First-principles data

PET-OMat-S (machine-learned potential) gives GeSi5C6 (P31m) (on the lattice of SnSi5C6) a lowest optical phonon frequency at Γ (imaginary shown as negative) of 225.2 cm⁻¹. GFN1-xTB (tight binding) predicts that wurtzite InN (P63mc) (+1% biaxial strain in the (0001) plane) has an E_strain of 1.443 meV/atom and a mean in-plane stress σ∥ (positive = tensile) of 1.300 GPa. PBE gives Al2GaPtRu2 (Cmmm) (at 5 gigapascals) a V/N of 13.6 Å³ per atom. PBE predicts that InGa2As3 (Cm) has a V/N of 25.7 Å³ per atom.